Computed values

At the DFT (PBEsol) level, InGa2AlAs4 (P-42m) shows a single-crystal elastic constant C33 of 101.7 GPa, a single-crystal elastic constant C44 of 47.10 GPa, a ν_H of 0.266, a theoretical Vickers hardness (H_v, empirical model) of 5.535 GPa, an isotropic aggregate V_P of 4.788 km s⁻¹ and a shear sound speed (polycrystalline) of 2.704 km s⁻¹.